First-principles data

Calculations on the band of the Hf-F stretch of F bonded to two Hf (mixed with the antisymmetric Hf-F stretch of F bonded to three Hf; the higher in wavenumber of 2 such; 9 modes per cell) on fluorinated monoclinic HfO2(-111), with 18.3 F per nm² (slab model with a cell area of 1.3 nm²) with r²SCAN+rVV10 (remark: such values missed their lab check in r2SCAN+rVV10) yield a harmonic band position averaged over modes with intensities as weights of 547 1/cm.

With r²SCAN+rVV10, we obtain for the band of the Si-O stretch of OH bonded to Si (2 modes per cell) at the reacting site before the step O-Ru(C5H5)* + H2O → O-Ru(OH)* + CpH (earlier: RuCp2 binds at O-H and loses Cp as CpH) on (101)-oriented alpha-cristobalite SiO₂ with 4.9 Q3 Si-OH surface sites per nm² (slab model with a cell area of 1.6 nm²) (remark: such values missed their lab check in r2SCAN+rVV10) a harmonic band position averaged over modes with intensities as weights of 921 1/cm and a harmonic freq. (deuterated, H → D) of 926 1/cm.

With PBEsol at r²SCAN's lattice, we obtain for Si on La's site next to interstitial H in hexagonal La2O3 in P-3m1 (charge +2, C1 but nearly Cs symmetry, local vibrational mode: the 3rd highest of 7) (remark: its lab check passed, but had no case like this; may depend on the cell's size and k-points) a harmonic vibrational wavenumber of 852 1/cm.

Calculations on As on C's site next to interstitial C in C in Fd-3m (charge -1, Cs symmetry, local vibrational mode: the 3rd highest of 5 found about its light atoms, mostly of atoms other than the defect's C) with HSE06 at r²SCAN's lattice (remark: the defect has a further local mode, which wasn't calculated) yield a harmonic vibrational wavenumber of 1482 1/cm.

Calculations on the band of the symmetric N-H stretch of NH2 bonded to Hf (the lower in wavenumber of 2 such; one mode per cell) at the reacting site after the step N-HfCl2(NH2)* + NH3 → N-HfCl(NH2)2* + HCl (earlier: HfCl4 binds at N-H and loses Cl as HCl, then NH3 replaces the grafted group's Cl with NH2, releasing HCl) on β-Si3N4(0001) with 6.0 NH2 and 6.0 NH per nm² (1.5 nm² cell) with r²SCAN+rVV10 (remark: such values missed their lab check in r2SCAN+rVV10; the product may have lower forms) yield an ω_harm of 3423 1/cm, a Morse-corrected vibrational frequency of 3264 1/cm and a harmonic freq. (deuterated, H → D) of 2476 1/cm.

With r²SCAN+rVV10, we obtain for the band of the up-and-down vibration of H bonded to three Ru (one mode per cell) at the reacting site after the step Et* → CH2=CH2* + H* (earlier: Et is adsorbed alone) on bare Ru(0001) (1.0 nm² cell) (remark: such values missed their lab check in r2SCAN+rVV10; the product may have lower forms) an ω_harm of 1118 1/cm and a harmonic freq. (deuterated, H → D) of 792 1/cm.

With PBEsol, we obtain for C(Ge)-Si(Ge) in diamond-cubic germanium in Fd3̄m (at the measured lattice, charge 0, C3v symmetry, local vibrational mode: the highest of 4, mainly a stretch of Si-C) a harmonic vibrational frequency (64-site supercell, single k-point) of 588 1/cm.

Calculations on B(Ga)-Li(Ga) in hexagonal gallium nitride (charge -1, C1 symmetry, local vibrational mode: the 3rd highest of 9, mostly of atoms other than the defect's B and Li, in a phonon gap) with r2SCAN (remark: its lab check passed, but had no case like this) yield a harmonic vibrational wavenumber of 501 1/cm and a harmonic vibrational wavenumber after ⁷Li → ⁶Li substitution of the defect Li atom of 502 1/cm.

With r2SCAN, we obtain for Ti(Si)-Cᵢ in 4H-silicon carbide (4H polytype, charge -1, Cs symmetry, local vibrational mode: the highest of 3, an asymmetric C-C-Si stretch) a harmonic vibrational wavenumber of 1477 1/cm, a harmonic wavenumber ν̃ with the defect's carbon-12 atom replaced by carbon-13 of 1441 1/cm and an ω_harm (¹²C → ¹³C at one C 1.38 Å from defect C) of 1458 1/cm.

With rev-vdW-DF2, we obtain for the band of the bend of IrH bonded to 9 Ir (the higher in wavenumber of 2 such; one mode per cell) at the reacting site before the step Br* + H* → HBr (earlier: HBr dissociates at a bond to H) on bare (111)-oriented Ir (slab model with a cell area of 1.0 nm²) (remark: such values missed their lab check in r2SCAN+rVV10) an ω_harm of 445 1/cm.

With rev-vdW-DF2, we obtain for the band of the B-B stretch of BH2 bonded to B (mixed with the skeletal bend at Si bonded to B and three Si; one mode per cell) at the reacting site after the step Si-H* + B2H6 → Si-B2H5* + H2 on H/Si(100)-(2×1) at 1 ML coverage (one H on each dimerized Si) (slab model with a cell area of 1.2 nm²) (remark: the product may have lower forms) an ω_harm of 798 1/cm.

Calculations on the band of the C-C stretch of CH bonded to two C and Mo (mixed with the bend of CH bonded to two C and two Mo; the 3rd highest in wavenumber of 3 such; one mode per cell) at the reacting site after the step C5H5* → C5H4* + H* (earlier: Cp is adsorbed alone) on bare (110)-oriented Mo (slab model with a cell area of 1.1 nm²) with rev-vdW-DF2 (remark: such values missed their lab check in r2SCAN+rVV10; the product may have lower forms) yield an ω_harm of 1066 1/cm.

Calculations on the band of the torsion of OH bonded to Mo (mixed with the bend of OH bonded to two Al; antisymmetric Al-O stretch of OH bonded to two Al; one mode per cell) at the reacting site after the step O-MoF5* + H2O → O-MoF4(OH)* + HF (earlier: MoF6 binds at O-H and loses F as HF) on (0001)-oriented α-Al₂O₃ with a hydroxylated surface (15.3 bridging OH sites/nm²) (slab model with a cell area of 1.4 nm²) with r²SCAN+rVV10 (remark: such values missed their lab check in r2SCAN+rVV10; the product may have lower forms; less sure, as it couples to atoms that were held) yield an ω_harm of 547 1/cm.

Calculations on the band of the antisymmetric C-H stretch of CH3 bonded to two Zn (the higher in wavenumber of 2 such; one mode per cell) at the reacting site after the step AlMe2* → AlMe* + Me* (earlier: AlMe3 monomer dissociates at its bond to Me) on bare amorphous-InGaZnO₄ surface (slab model with a cell area of 1.2 nm²) with PBEsol (remark: such values missed their lab check in r2SCAN+rVV10; one small patch, and a learned potential made the glass; the product may have lower forms) yield an ω_harm of 3042 1/cm.

With HSE06 at r²SCAN's lattice, we obtain for F(O)-Si(Ge) in alpha-quartz germania (charge +1, C1 symmetry, local vibrational mode: the 3rd highest of 9) (remark: its lab check passed, but had no case like this; may lie within the host's longitudinal optical band) a harmonic vibrational wavenumber of 1048 1/cm.

With r²SCAN+rVV10, we obtain for a gain peak (mostly the symmetric C-H stretch of CH3 bonded to In) in the infrared difference spectrum (after less before, reacting groups only, field normal to the surface, 20 cm-1 line width) of the step InMe3 → InMe2* + Me* on bare (111)-oriented Rh (slab model with a cell area of 1.0 nm²) (remark: such values missed their lab check in r2SCAN+rVV10; the product may have lower forms) an ω_harm of 3013 1/cm.